Task: estimate the LAK result for Ta$_{2}$Cr$_{3}$C$_{2}$N$_{3}$ [P3m1] (remark: doubtful: it includes the strain energy of another functional's geometry).
Answer: formation energy -0.26 eV/atom

Task: estimate the DFT (PBEsol) result for Cd$_{2}$Hg$_{2}$SeTe$_{3}$ [Ima2].
Answer: formation energy -0.26 eV/atom

Q: What does rSCAN give for intermetallic TiReFe$_{4}$ [F$\bar{4}$3m] (remark: doubtful: it includes the strain energy of another functional's geometry)?
A: The formation energy is -0.04 eV/atom.

Q: What does DFT (r2SCAN) give for Ca$_{3}$Sc$_{3}$Si$_{2}$TaO$_{14}$ [P321]?
A: The formation energy is -3.46 eV/atom.

Q: What does DFT (r2SCAN) give for Sr$_{2}$NiO$_{3}$Br [P4/nmm]?
A: The formation energy is -2.27 eV/atom.

Task: estimate the DFT (PBEsol) result for intermetallic Ni$_{2}$AgCu$_{3}$Al$_{2}$ [R3m].
Answer: formation energy -0.21 eV/atom

Task: estimate the PET-OMat-S (machine-learned potential) result for Ag3CrH6 [C2/m] (remark: doubtful: it relaxed to a cell whose proportions differ from the given one's by over 8%).
Answer: formation energy 0.28 eV/atom

Q: What does PBE+U give for Li$_{4}$NiBiO$_{6}$ (lithium nickel bismuth oxide) [C2/c]?
A: The formation energy is -1.78 eV/atom.

Q: What does hybrid DFT (HSE06) give for intermetallic V$_{4}$CuAgGa$_{2}$ [Pm]?
A: The formation energy is -0.09 eV/atom.

Q: What does DFT (PBEsol) give for WCrSi4C6 [P3m1]?
A: The formation energy is 0.11 eV/atom.

Q: What does mBEEF give for intermetallic TiCu$_{3}$ [Pm$\bar{3}$m]?
A: The formation energy is 0.07 eV/atom.

Task: estimate the DFT (r2SCAN) result for Sc$_{5}$SbBi$_{4}$ [I4/m].
Answer: formation energy -0.91 eV/atom

Task: estimate the MACE-MPA-0 (machine-learned potential) result for lead(II,IV) oxide [Pbam].
Answer: formation energy -1.17 eV/atom
Experimentally, Pb3O4 (P42/mbc) has a formation enthalpy of -718 kJ/mol (298 K).

Task: estimate the MS-PBEl result for GeMg$_{3}$O$_{4}$ [R$\bar{3}$m] (remark: doubtful: it includes the strain energy of another functional's geometry).
Answer: formation energy -2.10 eV/atom

Q: What does MACE-MPA-0 (machine-learned potential) give for intermetallic Na$_{3}$Ag$_{3}$Bi$_{2}$ [R$\bar{3}$m]?
A: The formation energy is -0.21 eV/atom.

Q: What does AM05 give for MgFe6As4 [P-6m2] (remark: doubtful: it includes the strain energy of another functional's geometry)?
A: The formation energy is -0.15 eV/atom.

Task: estimate the PET-OMat-S (machine-learned potential) result for intermetallic SrY$_{3}$Mg$_{4}$ [P4/mmm].
Answer: formation energy -0.05 eV/atom

Q: What does DFT (r2SCAN) give for intermetallic Ta$_{2}$W$_{7}$ [P$\bar{3}$m1]?
A: The formation energy is -0.08 eV/atom.

Q: What does DFT (PBEsol) give for LiSeAsTe [Cm]?
A: The formation energy is -0.40 eV/atom.

Task: estimate the DFT (LDA) result for Cs$_{2}$HfCl$_{4}$Br$_{2}$ [C2/m] (remark: doubtful: it includes the strain energy of another functional's geometry).
Answer: formation energy -2.12 eV/atom

Q: What does DFT (PBEsol) give for In$_{3}$AlAs$_{2}$Sb$_{2}$ [Pmm2]?
A: The formation energy is -0.14 eV/atom.

Task: estimate the r²SCAN+D3(BJ) result for C$_{18}$H$_{10}$F$_{2}$N$_{2}$S$_{4}$ [P$\bar{1}$].
Answer: formation energy -0.11 eV/atom

Task: estimate the DFT (LDA) result for SnGeS$_{2}$Se$_{2}$ [Cm] (remark: doubtful: it includes the strain energy of another functional's geometry).
Answer: formation energy -0.30 eV/atom

Task: estimate the DFT (r2SCAN) result for Zr$_{3}$FeSe$_{6}$ (zirconium iron selenide) [R$\bar{3}$].
Answer: formation energy -1.35 eV/atom

Q: What does DFT (r2SCAN) give for LaB$_{4}$C$_{4}$ [P$\bar{6}$m2]?
A: The formation energy is -0.21 eV/atom.

Q: What does GAM give for NaGeBi [P6$_{3}$mc]?
A: The formation energy is 0.00 eV/atom.

Q: What does PET-OMat-S (machine-learned potential) give for intermetallic Ru$_{3}$CuAl$_{4}$ [Cmmm]?
A: The formation energy is -0.63 eV/atom.

Q: What does DFT (PBEsol) give for AuAgGe$_{4}$P$_{4}$ [P2/c]?
A: The formation energy is 0.12 eV/atom.

Q: What does SOGGA give for intermetallic V$_{3}$Al [P6$_{3}$/mmc]?
A: The formation energy is -0.05 eV/atom.

Task: estimate the DFT (PBEsol) result for Ta2Mo3 [C2/m].
Answer: formation energy -0.10 eV/atom

Task: estimate the DFT (r2SCAN) result for CePtGa2 [Cmcm] (remark: doubtful: it includes the strain energy of another functional's geometry).
Answer: formation energy -0.92 eV/atom

Q: What does SCAN give for Cs2AgIrCl6 [Fm-3m] (remark: doubtful: it includes the strain energy of another functional's geometry)?
A: The formation energy is -1.38 eV/atom.